Calculations on AuVO4 (gold vanadium oxide) in P2_1/m with HSE06 yield a theoretical smallest direct band-gap energy E_g,dir of 2.65 eV and a theoretical band gap with SOC of 2.35 eV.
With r²SCAN, we obtain for the (001) surface of CaIrGe (calcium iridium germanide) in P4/nmm a work function Φ of 2.36 eV.